| Compound | Space group | Theory | Result |
|---|---|---|---|
| Cd₃SSe₂Te₂Zn₂ | Cm | PBE | average distance from Zn to its 4 nearest neighbors 2.521 Å; average distance from Cd to its 4 nearest neighbors 2.752 Å |
| GeNi₄O₈Si | F4̄3m | PBEsol | bulk elastic modulus 214 GPa |